Simulation summary

| Crystal | Symmetry | Case | Functional | Result |
|---|---|---|---|---|
| trigonal Fe2Co(11-20) | P-3m1 | 7.9 Å film | v2-sregTM | DOS within ~0.2 eV of E_F 0.624 states/eV per atom; spin polarization ratio near the Fermi energy -47.17 %; largest on-site spin moment 2.841 μ_B |
| monoclinic Ba2IrCuS5O | Cm | - | PBEsol | atomic volume 19.8 Å^3/atom |
| MgHfAs2 | - | (11-20)-oriented film, about 8 Å thick (on the ordered crystal's own axes) | PBEsol | DOS within ~0.2 eV of E_F 0.199 states/eV per atom |
| orthorhombic CsRbPdSe2 | Imm2 | - | HSE12 | calculated E_g 2.09 eV |
| trigonal RhCo3Ni2(11-20) | P3m1 | 3.8 Å film | PBEsol+SOC | surface formation energy 2.71 J m⁻² |
| tetragonal PdCuZnAl | P4mm | - | PBEsol | lowest zone-center optical phonon frequency (negative if imaginary) 123.0 cm⁻¹ |
| cubic TiRuFeGe(110) | F-43m | 8.3 Å film | LDA | E_vac − E_F 4.65 eV |
| monoclinic UI2O8 | P21/c | Cl_O defect (site 2 of 4), 1 in 32 | PBEsol | net spin magnetic moment per cell 1 μ_B; largest on-site spin moment 0.644 μ_B |